First-principles data

orthorhombic TiSnO4 in #65, on the lattice of HfSnO4
functional: r2SCAN
computed E_gap: 1.81 eV

monoclinic SrTa2SO5 in #8
functional: HSE06
computed E_gap: 4.58 eV

SrO2 in I4/mmm
functional: r²SCAN+D3(BJ)
computed E_gap: 3.48 eV

Rb2CaMgF6 in Fm-3m
functional: PBEsol
computed E_gap: 6.92 eV

orthorhombic In3GaP3As in #25, on the lattice of In3GaP3Sb
functional: vdW-DF-C09
remark: doubtful: the gap is so narrow that the bands may be crossed or inverted
computed E_gap: 0.11 eV

cubic Mg3Al in #225
functional: LDA
computed E_gap: 0.00 eV

L12 Pt3Pd, on the lattice of Pt3Ag
functional: PBEsol+DMFT
computed E_gap: 0.00 eV

trigonal Ti2ZrS3Se3 in #156, at 2 GPa
functional: HSE06+D3(BJ)
computed E_gap: 0.00 eV